HSE06-D3(BJ)//r2SCAN+rVV10 predicts that the reaction N-H* + MgCp2 → N-Mg(C5H5)* + CpH (first ligand exchange) on (NH2 + H)/Si(100)-(2×1) at one pair per dimer with all NH2 along the same edge of the row (1.18 nm² supercell) (remark: its k-points omit Γ, so the gap may be too wide) has a calculated initial band gap Eg of the thin slab with its surface states of 1.96 eV, an ε_HOMO of the starting slab relative to the vacuum level of -4.84 eV, an E_LUMO − E_vac of the slab before reaction of -2.87 eV, a calculated thin-slab band gap with surface states for the activated complex of 1.97 eV, a calculated post-reaction bandgap of the thin slab with surface states included and any volatile product desorbed of 1.95 eV and an energy of the slab's highest occupied state with respect to vacuum after reaction and desorption of any gaseous byproduct of -5.18 eV.
ωB97X-D3(BJ) gives gaseous AlClBr2⁺ (doublet, cation of: dibromochloroaluminium) an Al-Cl internuclear distance of 2.009 Å, a distance between the central Al atom and a coordinating Br atom of 2.265 Å, a Br–Al–Br valence angle of 82 degrees and an angle Br-Al-Cl of 139 degrees.